Calculated properties

monoclinic Pb₂TiRuO₆ (Pm) | r2SCAN+D3(BJ) (remark: doubtful: the gap is so narrow that the bands may be inverted) | CBM effective mass: 2.08 m_0
monoclinic Pb₃SSeTe (P2₁/m) | DFT (PBEsol) | CBM effective mass: 0.26 m_0
orthorhombic AlVO₄ (Cmcm) | DFT (r2SCAN) (remark: doubtful) | CBM effective mass: 2.40 m_0
HfZrMo4O16 (C2/m) | r2SCAN+D3(BJ) | CBM effective mass: 1.04 m_0
monoclinic Pb₄AsI₅ (C2/m) | DFT (r2SCAN) | CBM effective mass: 0.21 m_0
monoclinic HfSn₄S₉Se (Cm), nanosheet, 2 layers | HSE06+D3(BJ) | CBM effective mass: 0.78 m_0
CoRhAs2P2 (Pc) | TPSS | CBM effective mass: 0.57 m_0
MgTaVO6 (Cm) | mBEEF (remark: doubtful) | CBM effective mass: 2.43 m_0
CoPSe (P21/c) | r2SCAN+rVV10 (remark: doubtful: the gap is so narrow that the bands may be inverted) | CBM effective mass: 0.74 m_0
SrPtTeO6 (P312) | DFT (PBEsol) (remark: doubtful) | CBM effective mass: 2.25 m_0
monoclinic PbCdBr₂I₂ (C2/m), nanosheet, 2 layers | N12 | CBM effective mass: 0.41 m_0
monoclinic Al₂InGaSe₂S₂ (Cm) | rev-vdW-DF2 (remark: doubtful) | CBM effective mass: 0.52 m_0
MgZn2HgSTe3 (Pm) | DFT (PBEsol) (remark: doubtful: the gap is so narrow that the bands may be inverted) | CBM effective mass: 0.06 m_0
BSe (R3m), sheet, 2 layers | PBEsol+D3(BJ) | CBM effective mass: 0.31 m_0
monoclinic Pb₄O₂SBr₂ (C2/m), nanosheet, 2 layers | HSE12+SOC (remark: doubtful) | CBM effective mass: 0.32 m_0
ZrGe3O8 (P2) | DFT (PBEsol) | CBM effective mass: 0.37 m_0
monoclinic MoWS₂Se₂ (P2/m) | GLLB-SC (remark: doubtful) | CBM effective mass: 0.67 m_0
triclinic Ag₂Zn₂AlGaSe₆ (P1) | DFT (r2SCAN) | CBM effective mass: 0.13 m_0
orthorhombic ordered Sr₀.₅Ca₁.₅Ge (Pmc2₁) | DFT (r2SCAN) | CBM effective mass: 0.25 m_0
trigonal HgSnS (P3m1) | LAK | CBM effective mass: 0.26 m_0
Al5Ga3N4P4 (P1) | DFT (r2SCAN) | CBM effective mass: 0.43 m_0
orthorhombic ordered GeS₀.₅Te₀.₅ (Pmc2₁), nanosheet, 4 layers | SG4 (remark: doubtful: the result may have an error that comes from the set-up or the analysis) | CBM effective mass: 0.52 m_0
Nb3TeI7 (P3m1) | rVV10 | CBM effective mass: 0.84 m_0
orthorhombic CdZn₂STe₂ (Imm2) | HISS+SOC | CBM effective mass: 0.15 m_0